tetragonal SnO, complex of sodium on the tin site and the tin vacancy (Na_{Sn}–V_{Sn})
functional: r2SCAN
lowest energy found relative to the nearest pair (charge -3, 4.94 Å apart): 0.06 eV

chalcopyrite AgGaSe2 (space group I-42d), Se on Ga's site
functional: HSE06
transition level above valence band (+1/0): 0.54 eV
transition level below conduction band (+1/0): 0.90 eV
transition level above valence band (0/-1): 0.76 eV
transition level below conduction band (0/-1): 0.68 eV

Y₂(CN₂)₃ (space group R3̄c, rhombohedral), (112̄0) surface, terminated by CN₂ (out of CN₄), with 2 N (out of CN₄) and 2 C beneath
functional: r2SCAN
outer atoms move out from slab middle (N): -0.09 Å
outer atoms move out from slab middle (C): -0.09 Å

Cu₃O₂ (space group R3̄m, rhombohedral), (112̄0) surface, terminated by half a layer of Cu, with CuO₂ beneath
functional: r2SCAN
work function: 5.6 eV